Formula	Space group	Case	Functional	Remark	CBM effective mass [m_0]
Rb2Ra2SO2	C2/m	-	r2SCAN+D4	-	0.40
ordered ZnS$_{0.6}$Te$_{0.4}$	C2	-	DFT (r2SCAN)	-	0.15
Mg$_{6}$HfO$_{8}$ (magnesium hafnium oxide)	Fm-3m	-	DFT (r2SCAN)	-	0.38
Ga$_{4}$AlSb$_{2}$As$_{3}$	R3m	-	hybrid DFT (HSE06)	doubtful: the gap is so narrow that the bands may be inverted	0.04
ordered Cs$_{0.75}$Na$_{0.25}$Au	Pm-3m	-	r2SCAN-L	-	0.37
HgMg2ZnSeTe3	Amm2	-	DFT (r2SCAN)	-	0.17
SiGeBi$_{2}$Se$_{6}$	P31m	-	HSE06+D3(BJ)	-	0.28
MgCd$_{2}$S$_{3}$ (magnesium cadmium sulfide)	P3m1	under biaxial strain of +3.6% in the (0001) plane	DFT-PBEsol	-	0.15
Na4BrCl3	Amm2	-	DFT-PBEsol	-	0.47
HfSe$_{2}$Cl$_{2}$	P-1	-	r2SCAN+D3(BJ)	-	1.04
ScY$_{3}$Ga$_{2}$N$_{6}$ (scandium yttrium gallium nitride)	P3m1	-	DFT-PBEsol	-	0.20
KNaAg$_{2}$Se$_{2}$ (potassium sodium silver selenide)	P-3m1	-	DFT (r2SCAN)	-	0.08
Hf$_{2}$PtS$_{6}$ (hafnium platinum sulfide)	P-3m1	-	rVV10	-	0.59
Cs$_{2}$GeCl$_{4}$Br$_{2}$	I4/mmm	-	DFT (r2SCAN)	-	0.59
Ca$_{3}$Zr$_{2}$TiN$_{6}$ (calcium zirconium titanium nitride)	C2/m	-	DFT (r2SCAN)	doubtful	0.31
TlSiS$_{3}$	P-31m	-	r2SCAN+D3(BJ)	-	0.18
Ga$_{2}$Al$_{3}$P$_{4}$As	Imm2	-	DFT-PBEsol	doubtful	0.37
GaAl$_{5}$P$_{3}$Sb$_{3}$	Pmm2	-	mTASK	-	0.34
Rb2Na2SeTe	P4mm	-	SCAN	-	0.25
BaPbF$_{4}$ (barium lead fluoride)	P4/mmm	-	PBEsol+D3	-	0.52
InAlS$_{3}$ (indium aluminum sulfide)	R3m	-	vdW-DF2	-	0.19
Ti2Si3C5	I-4m2	-	DFT-PBEsol	doubtful: the gap is so narrow that the bands may be inverted	0.39
Sr$_{2}$HgO$_{3}$ (strontium mercury oxide)	I4/mmm	-	DFT-PBEsol	-	0.29
In$_{2}$Ga$_{3}$AsP$_{4}$	Imm2	-	DFT-PBEsol	-	0.07